Calculated properties

- silicon, nearest-neighbor In_Si–O_i pair, charge state 0, Cs symmetry: r2SCAN average O–Si bond length (2 bonds of the defect O, 64-site supercell, single k-point) 1.631 Å, net spin magnetic moment 1 μB